DFT results

## As$_{2}$LiPdSr$_{2}$ (Pmmn)
PBEsol results
crystallographic density D$_{x}$: 5.229 g cm⁻³
average nearest-neighbour interatomic distance: 2.734 angstrom
a-axis lattice constant: 4.279 angstrom
cell length b: 8.599 angstrom
cell parameter along the c axis: 7.569 angstrom

## AgCuSnY (F$\bar{4}$3m)
r2SCAN results
crystallographic density D$_{x}$: 7.996 g cm⁻³
average nearest-neighbour interatomic distance: 2.946 angstrom
a-axis lattice constant: 6.803 angstrom
average nearest-neighbor distance at the 8-coordinate Sn site: 2.946 angstrom

## SZr$_{2}$ (P6$_{3}$/mmc)
r2SCAN results
crystallographic density D$_{x}$: 5.809 g cm⁻³
average nearest-neighbour interatomic distance: 2.653 angstrom
a-axis lattice constant: 3.446 angstrom
cell parameter along the c axis: 11.92 angstrom
average nearest-neighbor distance at the 3-coordinate Zr site: 2.653 angstrom

## germanium (Ge) (P6$_{3}$/mmc)
r2SCAN results
crystallographic density D$_{x}$: 6.392 g cm⁻³
average nearest-neighbour interatomic distance: 2.956 angstrom
a-axis lattice constant: 2.956 angstrom
cell parameter along the c axis: 9.972 angstrom
average nearest-neighbor distance at the 12-coordinate Ge site: 2.989 angstrom
experimental value: Ge (diamond, Fd-3m): density 5.32 g/cm³ (298 K)